Simulation summary

[r2SCAN with spin–orbit coupling] monoclinic ZnAl4O7 [C2/c, no. 15], p-type transport (remark: The holes are so heavy that they may hop rather than move in bands, which the calculation assumes): thermoelectric power at 900 K and a carrier density of 1e+18 cm⁻³ = 883 uV/K, thermoelectric power at 900 K and a carrier density of 1e+19 cm⁻³ = 685 uV/K, thermoelectric power at 900 K and a carrier density of 1e+20 cm⁻³ = 487 uV/K, thermoelectric power at 900 K and a carrier density of 1e+21 cm⁻³ = 288 uV/K
[r2SCAN+U] triclinic FeSiF6 [P-1, no. 2]: mean atomic volume = 11 Å³/atom
[r2SCAN+rVV10] monoclinic Ag2ZnSnTeS3 [Cm, no. 8], evaluated at temperature T = 300 K: κ_lat (a axis) = 0.82 W/(m·K), lattice thermal conductivity along [010] = 0.94 W/(m·K), κL along c = 0.66 W/(m·K)
[r2SCAN] monoclinic Y4N2Te2S [C2/m, no. 12]: high-frequency edge of the phonon DOS = 670 cm⁻¹, highest zone-center longitudinal optical phonon frequency = 670 cm⁻¹, mean phonon frequency = 221 cm⁻¹, Debye temperature from the first moment of the phonon density of states = 424 K, maximum phonon gap = 53 cm⁻¹, zero-point energy = 41.1 meV/atom
[r2SCAN] monoclinic NaBaP3O6N3H3 [C2/m, no. 12]: electron Fröhlich coupling constant = 2.98, electron polaron binding energy = 147 meV, polaron-renormalized electron effective mass = 0.94 m_e, Fröhlich polaron coupling constant for holes = 8.32, average longitudinal optical (LO) phonon energy = 47 meV
[r2SCAN] orthorhombic Mg3MnN4 [Pmn2_1, no. 31]: square root of the a-axis mean-square displacement of N at 298 K = 0.078 angstrom, rms displacement of N along the b axis at 298 K = 0.077 angstrom, r.m.s. amplitude of thermal vibration of N along the c-axis at T = 298 K = 0.083 angstrom
[HSE06 with spin–orbit coupling] LiOH·H2O [C2/m], holes: maximum power factor divided by relaxation time at room temperature = 24 ×10¹⁰ W/(m K² s), maximum power factor divided by relaxation time at 600 K = 35 ×10¹⁰ W/(m K² s), maximum power factor divided by relaxation time at 900 K = 38 ×10¹⁰ W/(m K² s)
[r2SCAN] rhombohedral Zr2Al4C5 [R-3m, no. 166]: percentage lattice strain Δa/a at 1% volume dilatation = 0.32, percent change in lattice parameter c per 1% change in volume = 0.36
[r2SCAN] triclinic CeHf3O8 [P1, no. 1]: E above hull = 56 meV/atom, cohesive energy per atom = 7.54 eV atom⁻¹, density = 9.43 g/cm³, formation energy per atom including spin-orbit coupling = -3.722 eV atom⁻¹
[r2SCAN with spin–orbit coupling] double perovskite Sr2CaTeO6, p-type transport (remark: The holes are so heavy that they may hop rather than move in bands, which the calculation assumes): thermoelectric power at 900 K and a carrier density of 1e+18 cm⁻³ = 914 uV/K, thermoelectric power at 900 K and a carrier density of 1e+19 cm⁻³ = 716 uV/K, thermoelectric power at 900 K and a carrier density of 1e+20 cm⁻³ = 517 uV/K, thermoelectric power at 900 K and a carrier density of 1e+21 cm⁻³ = 320 uV/K
[r2SCAN] CoPS [Pbca], at 300 K: κ_lat (a axis) = 42 W/(m·K), lattice thermal conductivity along [010] = 41 W/(m·K), κL along c = 35 W/(m·K)
[PBEsol on HSE06 bands with spin–orbit coupling] LiNbO3-type zinc metastannate [R3c, no. 161], p-type transport (remark: At their thermal speed the carriers would travel less than 0.5 nm between collisions, so transport in bands, which the calculation assumes, doesn't hold): transport effective mass along the a axis at room temperature = 3.4 m_e, m*_cond (∥ c, 300 K) = 6.1 m_e